Calculated properties

[DFT (PBEsol)] diamond-cubic germanium, Ti diffusing interstitially, path: the lowest for long-range travel, charge +1 (remark: the same calculation in r2SCAN missed its lab check): pressure derivative of the migration barrier, dE_m/dP = 14.8 Å^3, biaxial strain sensitivity of the activation energy for migration, (001) plane, tension positive, signed minimum over orientations = -73 meV/%, highest slope of migration energy vs. tensile biaxial strain in the (001) plane among hop orientations = -73 meV/%, lowest (signed) strain coefficient of the migration energy among orientations, under uniaxial tension along [110] = -42 meV/%, largest (most positive) strain coefficient of the migration energy among orientations, under uniaxial tension along [110] = -28 meV/%
[RPBE ΔSCF on r2SCAN+rVV10 geometries] clean Al(111), surface Al atom (bonded to 7 Al, and to Cl and Hf of the adsorbate; 0.3 Å above the adsorbate-free surface's top heavy atom) beside intact adsorbed HfCl4, surface concentration Γ = 0.91 nm⁻² (remark: its lab check passed, but had no case like this): Al 2p3/2 core-electron binding energy (CEBE) from E_F on a scale anchored to one measured line = 73.13 eV, XPS chemical shift of Al 2p3/2 from the substrate component = 0.49 eV
[LDA on r2SCAN+rVV10 geometries] shorted capacitor of wurtzite Al0.67Sc0.33N (0001) on Ti-ended TiN(111) and under Al(111), 8 cation planes thick, ordered alloy with zigzag chains of the rarer cation, rock-salt TiN and fcc Al strained to fit the film, abrupt single-domain model, polarized toward the top interface (remark: the same calculation in HSE06 missed its lab check; the bottom electrode is strained by up to 5.6%): n-type Schottky barrier with polarisation pointing away from the interface = 0.44 eV, n-type SBH (polarization into the interface) = 0.77 eV, hole injection barrier at the electrode from which the polarization points away = 2.34 eV, Φ_p (P pointing toward the interface) = 2.01 eV
[RPBE//rev-vdW-DF2] Si* + NbI5* → SiI* + NbI4* on Si-terminated NbSi2(10-12) (remark: only an estimate, as no saddle converged): barrier height from the separately adsorbed reactants = 0.83 eV
[harmonic transition-state theory on r2SCAN+rVV10//rev-vdW-DF2] the reaction CH3C(CH2)NCHC* → CH2C(CH2)NCHC* + H* on Si-terminated NiSi2(111) (remark: the same calculation in rev-vdW-DF2 missed its lab check on barriers): log10 of the rate constant of the forward reaction in s⁻¹ at 200 °C = 6.7, log10 of the rate constant of the forward reaction in s⁻¹ at 300 °C = 7.6, log10 of the rate constant of the forward reaction in s⁻¹ at 400 °C = 8.3, base-10 logarithm of the per-site reverse rate constant in s⁻¹ at 300 °C and unit coverages = 3.9
[ωB97M(2)//PBE0-D3(BJ)] gas-phase reaction AlH2(iPr-amd) → AlH2(CH3) + CH3CH(CH3)NCNCH(CH3)CH3, iPr-amd: N,N'-diisopropylacetamidinate (remark: the same calculation in ωB97M-V missed its lab check on main-group barriers; the saddle lies below the separated products; a bond opens before this saddle, over an unknown barrier): activation enthalpy ΔH‡ at 298 K, one step = 252.7 kJ/mol
[DD-RSH-CAM] zinc-blende GaSb (space group F-43m), interstitial F: r_min(F–Ga), charge state q = +1 = 1.90 Å, r_min(F–Ga), charge state q = -1 = 2.18 Å
[r2SCAN meta-GGA] a-In–Ga–Zn–O with cation ratio In:Ga:Zn = 1:1:4, In atom (bonded to 6 O; 3.29 Å from the defect) at interstitial H (charge -1; as H on metal; nearest metals In at 1.8 Å, Ga at 2.4 Å, Zn at 2.6 Å, Zn at 2.7 Å and Ga at 3.3 Å) (remark: not checked against measurements; a learned potential made the glass; usually not the lowest form at this charge; without the cell's charged background, about 0.2 eV higher per unit of positive charge; with the core hole its sign may differ): In 1s XPS binding energy shift (initial-state approximation) referenced to the mean of all In sites in the defect-free film = 0.13 eV, defect-induced initial-state shift in the In 1s binding energy of the same atom = -0.25 eV
[B2GP-PLYP-D3(BJ)//ωB97X-D3(BJ)] gas-phase dissociation HfMeCl2 → HfCl2 + CH3 (remark: not checked against measurements; spin-contaminated): energy required to break the bond at T = 0 K = 3.11 eV
[DFT-LDA] monoclinic ZrO2 (P21/c) with compensating vacancies on 1.56% of the O sites and 6.25 cat.% La successively filling adjacent cation planes perpendicular to the b axis of the polar phase, Zr30La2O63 cell at its equilibrium lattice parameters (remark: not checked against measurements): mean electronic dielectric constant = 5.28
[B3LYP-D4/C-PCM] first intermediate in the aqueous cleavage of the Si-N bond of Si(OH)3-NHSiH3 (a cluster model of silicon nitride) by F⁻ with NH4⁺, 3 further explicit waters, etchant at 1 mol/L, its parts already together, associative path; at this point: adduct: Si–N distance to the leaving group = 1.738 Å, internuclear separation R(Si–F) of the new bond = 1.778 Å, angle between the newly formed bond and the leaving-group bond = 88 degrees
[RPBE] bcc molybdenum, Mn–vacancy pair (V_Mo–Mn_Mo), minimum-energy geometry along the jump path (remark: a rival form or path lies close; a doubtful electronic state; the same calculation in PBEsol missed its lab check): isotropic elastic dipole (positive for lattice expansion) = -12.5 eV
[DFT-LDA] wurtzite-type AlN with boron substituted on 16.7% of the cation sites, single-domain (0001) epitaxial film, -3% biaxial strain, alloy modeled by one Al40B8N48 SQS (remark: not checked against measurements; linear only in small strains): elastic constant C11 = 499 GPa, elastic constant C12 = 203 GPa, elastic constant C13 = 127 GPa, elastic constant C33 = 436 GPa, elastic constant C44 = 115 GPa
[ωB97M-V//r2SCAN+rVV10] α-Al2O3(0001), hydroxylated, 15.3 bridging OH groups/nm², reaction O-H* + O-SiH2Cl* → (O)2SiH2* + HCl (later ligand exchange; following O-H* + SiH2Cl2 → O-SiH2Cl* + HCl; the grafted Si is bonded to one O of the surface), 1.37 nm² surface cell (remark: not checked against measurements): reaction energy ΔE_r to the isolated products = 0.77 eV, surface reaction energy excluding product desorption = 0.44 eV, desorption energy of the gaseous product = 0.33 eV
[ωB97M-V//ωB97X-D3(BJ)] gaseous CuF2, name: copper difluoride: Cu-centred 3d character of the orbital holding the additional electron in the structurally relaxed anion = 67 %, Cu-centred 4s character of the orbital holding the additional electron in the structurally relaxed anion = 24 %, F-centred 2p character of the orbital holding the additional electron in the structurally relaxed anion = 7 %, RMS orbital radius of the additional electron in the relaxed negative ion = 1.1 Å
[r2SCAN meta-GGA] amorphous InZnO_x (In/Zn = 2/1), In atom (neighbours O at 2.08, 2.09, 2.14, 2.18 and 2.19 Å; nearest metal Zn at 3.07 Å; 4.25 Å from the defect) at interstitial H (charge 0; as H on metal; nearest metals Zn at 1.7 Å, In at 2.3 Å, Zn at 2.4 Å, Zn at 2.6 Å and In at 3.2 Å) (remark: a learned potential made the glass; the structure isn't a minimum in HSE06; this method's Ga and In couplings were 30 to 70% too small in two measured radicals; the isotropic part lacks core polarization; this form is never the stable one in HSE06): ¹¹⁵In isotropic hyperfine coupling constant = -61.4 MHz, A_min(¹¹⁵In) (hyperfine principal value of smallest magnitude) = -59.7 MHz, principal hyperfine parameter A_ii of ¹¹⁵In (second largest in magnitude) = -61.6 MHz, largest-magnitude eigenvalue of the In-115 hyperfine matrix = -62.8 MHz
[r2SCAN+rVV10] Pca2_1 Hf0.5Zr0.5O2 (110) slab in vacuum (8 cation layers), c as the polar axis, Hf layers alternating with Zr layers, each surface carrying 1 adsorbed NH3 per 37 Å² (remark: the same calculation in HSE06 missed its lab check; sensitive to the arrangement of H; the k-mesh can miss a band edge): ionisation energy from the bulk band edge (mean of both faces) = 6.20 eV
[r2SCAN+rVV10] non-crystalline ZrO2, reaction Zr-O + NH3 → Zr-NH2 + H-O of one molecule with one Zr-O bond, at one 2.18 Å bond picked for a low product, with the attacked Zr bonded to 6 O, and the leaving O to 4 Zr at angles of 100°, 103° and 106° to the bond (remark: a learned potential made the glass; other bonds change too): ΔE_ZPE (free gas + empty glass → pre-reactive complex) = 0.13 eV
[RPBE//rev-vdW-DF2] dissociation of adsorbed CH3CH2CH2CH3 into CH3CH2CH2CH2* and H* on Si-terminated CoSi2(111) (remark: the reactant is unbound in this method, so this means little): barrier height from the adsorbed reactant to the transition state = 1.52 eV
[DFT (PBEsol)] nonpolar layered hexagonal AlN in which the layers are held flat and lanthanum substitutes for 8.33% of the cations by filling neighboring basal layers in sequence, Al44La4N48 cell at its equilibrium lattice parameters (remark: not checked against measurements): energy above the wurtzite phase = 257.7 meV per formula unit
[rev-vdW-DF2] α-cristobalite SiO2(101) with a single-silanol density of 4.9 nm⁻², band of the O-H stretch of hydrogen-bonded OH bonded to Si (one mode per cell) at the reacting site after the step O-MoCl4* + H2O → O-MoCl3(OH)* + HCl (earlier: MoCl5 binds at O-H and loses Cl as HCl), cell area 1.6 nm² (remark: such values missed their lab check in r2SCAN+rVV10; the product may have lower forms): harmonic vibrational frequency = 3491 1/cm
[r2SCAN meta-GGA] interstitial hydrogen close to the interface of nitridated SiO2 on the polar faces of 4H-SiC, 1.2 Å into the amorphous SiO2 from interface 2, the C face, (000-1), of 4H-SiC against nitrided SiO2, bonded to 1 N at charge +1, bonded to 1 O at charge -1 (remark: one site in one model; a metastable level in HSE06; the H stays a proton, with its electrons on the stack's own atoms; the same calculation in HSE06 missed its lab check): thermodynamic charge-state transition energy (0/-1) measured from the valence band top of 4H-SiC = 1.50 eV
[PW6B95-D3(BJ)//ωB97X-D3(BJ)] product complex of the gas-phase protolysis Ni(CH2CHCH2)Cp + HCOOH → Ni(HCOO)Cp + CH3CHCH2, in the singlet electronic state (remark: not checked against measurements): enthalpy at 298 K with respect to the infinitely separated reactants = -53.3 kJ/mol
[DD-PBE0 on HSE06 geometries] rutile SnO2 (space group P42/mnm), vacancy of Sn next to interstitial H, charge -2, spin 1/2, about C1 symmetry: spin population summed over all H atoms = 0.00 electrons, spin population summed over all O atoms = 1.01 electrons, spin population summed over all Sn atoms = -0.01 electrons